Simulation summary

SnGeSTe (space group R3m, rhombohedral), +0.8% biaxial strain in the (0001) plane / GW (G₀W₀@HSE06) (remark: doubtful: the gap is so narrow that the bands may be crossed or inverted) / theoretical smallest direct gap: 0.137 eV
HgZnS2 (space group Pmn21, orthorhombic) / HSE06 / theoretical smallest direct gap: 1.497 eV
YCuSTe (space group R-3m, rhombohedral) / HSE06 / theoretical smallest direct gap: 2.196 eV
GeN (space group Pnnm, orthorhombic) / LDA / theoretical smallest direct gap: 1.122 eV
Sr2Cu2PAs (space group P-6m2, hexagonal) / HSE06 (remark: doubtful) / theoretical smallest direct gap: 1.080 eV
InGa2AlAs4 (space group I-4, tetragonal) / r2SCAN0 / theoretical smallest direct gap: 2.280 eV
PbGeSiN4 (space group Imma, orthorhombic), on the lattice of SnGeSiN4 / vdW-DF-cx / theoretical smallest direct gap: 0.353 eV
MgBe2N2 (space group P-3m1, trigonal) / GW (G₀W₀@r2SCAN) / theoretical smallest direct gap: 7.275 eV
Pb2Sn2SeTe3 (space group R3m, rhombohedral), +1% biaxial strain in the (0001) plane, other dimensions held / HSE06 / theoretical smallest direct gap: 0.741 eV / energy relative to the unstrained cell: 1.863 meV/atom / mean in-plane stress, positive in tension: 0.916 GPa
Na2PH (space group I4mm, tetragonal), on the lattice of Na2AsH / LDA / theoretical smallest direct gap: 1.165 eV
HgZn4STe4 (space group R3m, rhombohedral), +1% uniaxial strain along [1-100], other dimensions held / r2SCAN / theoretical smallest direct gap: 0.235 eV
NaLiTa2S4 (space group P-3m1), -1.5% biaxial strain in the (0001) plane, other dimensions held / HSE06 / theoretical smallest direct gap: 2.114 eV / energy relative to the unstrained cell: 6.302 meV/atom / mean in-plane stress, positive in tension: -4.208 GPa
SrYScTe4 (space group P2/m), +0.8% biaxial strain in the (001) plane / HSE06 / theoretical smallest direct gap: 1.320 eV / energy relative to the unstrained cell: 0.971 meV/atom / mean in-plane stress, positive in tension: 0.535 GPa
MgSc2HfN4 (space group P2/m, monoclinic) / HISS+SOC / theoretical smallest direct gap: 1.243 eV
Ca2AgO6I (space group R3, rhombohedral), +4.5% uniaxial strain along [1-100], other dimensions held / GW (G₀W₀@HSE06) / theoretical smallest direct gap: 4.044 eV
rocksaline MgMoN2 / PBE0-1/3 / theoretical smallest direct gap: 3.501 eV